DFT results

Q: What does RPBE give for N at the Σ5 (210)/[001] symmetric tilt GB in body-centred cubic W (1 solute atom per 0.90 nm²) (remark: only its sign in r2SCAN was checked against measurements)?
A: The Rice-Wang change in cleavage work per impurity atom (negative when embrittling), impurity left in place on cleavage is -0.97 eV.

Task: estimate the RPBE result for the Al3Sc(111)/O-terminated α-quartz SiO2(0001) coincidence interface with Cu substituted on Sc sites (solute coverage 1 atom per 0.87 nm², 3:4 coincidence cell, 30° rotation, SiO2 strained 1.7% and 1.7%) (remark: the same calculation in r2SCAN missed its lab check; an idealized interface, with no sites tried inside the SiO2; the partner has distorted; a lower structure may exist; the conductor would break within itself first; the fracture surfaces are metastable; the bare oxygen-rich face may have a lower form).
Answer: Rice-Wang change in work of separation per solute atom, solute on the Al3Sc fracture surface (negative if embrittling) -0.83 eV

Q: What does PBEsol give for Zn substituting for Sc at the Σ5 (210)[001] symmetric tilt grain boundary in L1_2-Al3Sc (1 solute atom per 1.12 nm²) (remark: not checked against measurements)?
A: The ΔW_sep per solute atom (Rice-Wang), solute at the most stable site of either fracture surface, negative for embrittlement is -0.14 eV.

Task: estimate the RPBE result for Cl substituting for Si at the coincidence interface of C54 TiSi2(001) with Si-terminated 3C-SiC(111) (one solute atom per 0.59 nm², matched at 3:7 surface cells, rotated by 10.7°, SiC strained by 1.6% and 1%, with a the shortest axis and c the longest) (remark: the same calculation in r2SCAN missed its lab check; an idealized interface, with no sites tried inside the SiC).
Answer: Rice-Wang change in work of separation per solute atom, solute on the TiSi2 fracture surface (negative if embrittling) -2.30 eV

Task: estimate the r2SCAN result for Al-doped Σ11 (113)[1-10] symmetric tilt grain boundary in fcc Ir (1 solute atom per 0.86 nm²) (remark: only its sign was checked against measurements).
Answer: Rice-Wang change in cleavage work per impurity atom (negative when embrittling), impurity left in place on cleavage -0.25 eV and segregation-induced change in ideal work of fracture per unit area, solute staying at its as-cleaved site -0.05 J/m^2

Q: What does r2SCAN give for zirconium at the coincidence-lattice interface of copper (111) with the titanium-terminated (111) face of TiN (solute coverage 1 atom per 0.66 nm², 4:3 coincidence cell, 30° rotation, TiN strained -2.4% and -2.4%) (remark: this method missed its lab check; an idealized interface, with no sites tried inside the TiN; the conductor would break within itself first)?
A: The effect of solute on work of separation, per solute atom, Rice-Wang (positive = cohesion-enhancing, negative = embrittling), Cu-side fracture surface carrying the solute is -0.21 eV and the W_sep(segregated) − W_sep(clean), solute on the Cu free surface is -0.05 J/m^2.

Task: estimate the r2SCAN result for Cl at the Ir(111)/3C-SiC(111) coincidence interface with Si-terminated SiC (solute coverage 1 atom per 0.77 nm², 4:3 coincidence cell, 30° rotation, SiC strained 1.9% and 1.9%) (remark: this method missed its lab check; an idealized interface, with no sites tried inside the SiC; the conductor would break within itself first).
Answer: effect of solute on work of separation, per solute atom, Rice-Wang (positive = cohesion-enhancing, negative = embrittling), Ir-side fracture surface carrying the solute -4.28 eV and W_sep(segregated) − W_sep(clean), solute on the Ir free surface -0.89 J/m^2

Q: What does PBEsol give for N at the (11-23)[1-100] symmetric tilt grain boundary of hcp Ru (1 solute atom per 0.83 nm²) (remark: only its sign in r2SCAN was checked against measurements)?
A: The ΔW_sep per solute atom (Rice-Wang), solute at the most stable site of either fracture surface, negative for embrittlement is -1.35 eV.

Q: What does r2SCAN give for Ti on the Cu site at the (101)[010] symmetric tilt grain boundary in θ-CuAl2 (1 solute atom per 0.92 nm²) (remark: not checked against measurements; a lower structure of the clean boundary exists)?
A: The ΔW_sep per solute atom (Rice-Wang), solute at the most stable site of either fracture surface, negative for embrittlement is -0.17 eV, the work of separation with solute minus that without, per area (solute at the most stable site of either fracture surface) is -0.03 J/m^2 and the FS segregation energy of the solute from a substitutional site in bulk CuAl2, minimum-energy site on either fracture surface (negative = bound) is -0.59 eV.

Q: What does rev-vdW-DF2 give for interstitial O at the coincidence interface of Al-terminated θ-CuAl2(001) with two sheets of graphene (one solute atom in 1.08 nm², cells matched 3:20 at the surfaces, in-plane twist 15°, graphene strains 3.5% and -0.4%) (remark: the same calculation in r2SCAN missed its lab check; an idealized interface, with no sites tried inside the graphene)?
A: The Rice-Wang strengthening energy η per solute atom (η < 0 for embrittlement, solute on the graphene side after separation) is 4.94 eV.

Task: estimate the PBEsol result for S replacing Al at the coincidence heterointerface of NiAl(110) and the Si-terminated (111) face of 3C-SiC (solute coverage 1 atom per 1.16 nm², 10:14 coincidence cell, 10.9° rotation, SiC strained 1.4% and -0.6%) (remark: the same calculation in r2SCAN missed its lab check; an idealized interface, with no sites tried inside the SiC).
Answer: Rice-Wang change in work of separation per solute atom, solute on the NiAl fracture surface (negative if embrittling) -0.01 eV

Task: estimate the RPBE result for substitution of Si by S at the coincidence interface formed by the Si-terminated (111) surface of CoSi2 and the (0001) surface of Ti (solute coverage 1 atom per 0.86 nm², 7:12 coincidence cell, 10.9° rotation, Ti strained -2.2% and -2.2%) (remark: the same calculation in r2SCAN missed its lab check; an idealized interface, with no sites tried inside the Ti; the partner has distorted; the fracture surfaces are metastable; the interface was relaxed in a higher electronic state; the conductor would break within itself first).
Answer: Rice-Wang change in work of separation per solute atom, solute on the CoSi2 fracture surface (negative if embrittling) -0.25 eV